Simulation summary

| Formula | Space group | Functional | Remark | Al2TiO5–Al2HfO5 mixing energy (Cmcm endmembers as reference) [meV atom⁻¹] |
|---|---|---|---|---|
| Al4HfTiO10 | Amm2 | DFT (LDA) | doubtful: it includes the strain energy of another functional's geometry | 2.872 |